Simulation summary

According to LDA, perovskite CaTiO3 with 6 Pb for Ca in 8 formula units (one quasi-random cell, stress-free, space group Pmm2, pseudocubic axes a ≤ b ≤ c, single domain at 0 K and fixed strain) (remark: the same calculation in r2SCAN+rVV10 missed its lab check; functionals give different forms of the perovskite cell; the cell is polar, so this may be a frozen ferroelectric's response; one mode may be slightly unstable; r2SCAN+rVV10 overestimates undoped CaTiO3's permittivity) has a permittivity between fields of ±1 MV/cm (along a) of 92.6, a polarization induced by 1 MV/cm (along a) of 8.11 μC/cm² and an energy density stored at 1 MV/cm (along a) of 4.01 J/cm³.
According to PBEsol, a rutile TiO2 supercell (16 formula units) containing 1 interstitial Li plus 1 Y substituting for Ti (energetically most favorable arrangement found, no external stress, P1 space group, axes of the rutile parent cell with a ≤ b, single-domain fixed-cell response at 0 K) (remark: the same calculation in r2SCAN+rVV10 missed its lab check; the rutile cell can't hold a distortion that may lower it; undoped rutile TiO2 comes out much too soft) has a permittivity between fields of ±1 MV/cm (along c) of 248, a polarization induced by 1 MV/cm (along c, in the stiffer sense) of 21.78 μC/cm², an energy density stored at 1 MV/cm (along c, in the stiffer sense) of 10.31 J/cm³, a polarization induced by 1 MV/cm (along c, in the softer sense) of 21.96 μC/cm² and an energy density stored at 1 MV/cm (along c, in the softer sense) of 10.66 J/cm³.
According to r2SCAN+rVV10 with PBEsol's Born charges and ε∞, TiO2 in the rutile structure with Ti partially replaced by Ga and V (1 and 1, respectively, in 16 formula units) (Cm symmetry, lowest in energy of the configurations tested, zero-stress cell, axes as in ideal rutile (a ≤ b), single domain at constant strain and 0 K) (remark: this method missed its lab check; the cell is polar, so this may be a frozen ferroelectric's response; undoped rutile TiO2 comes out much too soft) has a permittivity between fields of ±1 MV/cm (along c) of 164, a polarization induced by 1 MV/cm (along c, in the stiffer sense) of 14.12 μC/cm², an energy density stored at 1 MV/cm (along c, in the stiffer sense) of 6.70 J/cm³, a polarization induced by 1 MV/cm (along c, in the softer sense) of 14.66 μC/cm² and an energy density stored at 1 MV/cm (along c, in the softer sense) of 6.79 J/cm³.
At the PBEsol level, a (001) superlattice of perovskite BaTiO3 and BaSnO3 (3 and 1 cation planes in turn, stress-free, space group Amm2, pseudocubic axes a ≤ b, single domain at 0 K and fixed strain) (remark: the same calculation in r2SCAN+rVV10 missed its lab check; the cell is polar, so this may be a frozen ferroelectric's response) shows a permittivity between fields of ±1 MV/cm (normal to the layers) of 53.1, a polarization induced by 1 MV/cm (normal to the layers) of 4.61 μC/cm² and an energy density stored at 1 MV/cm (normal to the layers) of 2.29 J/cm³.
According to LDA, a superlattice of alternating (111) layers of perovskite CaTiO3 and CaHfO3 (alternating 3 and 1 cation layers, zero-stress cell, space group P21/c, pseudocubic axes a ≤ b ≤ c, single domain, 0 K, constant strain) (remark: the same calculation in r2SCAN+rVV10 missed its lab check; r2SCAN+rVV10 overestimates undoped CaTiO3's permittivity) has a permittivity between fields of ±1 MV/cm (normal to the layers) of 75.3, a polarization induced by 1 MV/cm (normal to the layers) of 6.58 μC/cm² and an energy density stored at 1 MV/cm (normal to the layers) of 3.22 J/cm³.
According to LDA, CaTiO3 (perovskite, 8 f.u.) with 1 La-for-Ca and 1 Li-for-Ca substitutions (lowest-energy configuration found, zero stress, space group Pm, pseudocubic axes a ≤ b ≤ c, single-domain response at 0 K and constant strain) (remark: the same calculation in r2SCAN+rVV10 missed its lab check; the perovskite cell's tilts and polarity may come from its cation order; the cell is polar, so this may be a frozen ferroelectric's response; r2SCAN+rVV10 overestimates undoped CaTiO3's permittivity) has a permittivity between fields of ±1 MV/cm (along b) of 130, a polarization induced by 1 MV/cm (along b, in the stiffer sense) of 9.54 μC/cm², an energy density stored at 1 MV/cm (along b, in the stiffer sense) of 4.28 J/cm³, a polarization induced by 1 MV/cm (along b, in the softer sense) of 13.22 μC/cm² and an energy density stored at 1 MV/cm (along b, in the softer sense) of 6.30 J/cm³.
According to LDA, Ruddlesden-Popper Sr4Hf3O10 ((001) film at +2% biaxial strain, space group P21/c, the ideal Ruddlesden-Popper cell's axes a ≤ b, single domain at 0 K and fixed strain) (remark: not checked against measurements; the Ruddlesden-Popper cell can't hold tilts that may lower it) has a permittivity between fields of ±1 MV/cm (normal to the film) of 17.9, a polarization induced by 1 MV/cm (normal to the film) of 1.49 μC/cm² and an energy density stored at 1 MV/cm (normal to the film) of 0.75 J/cm³.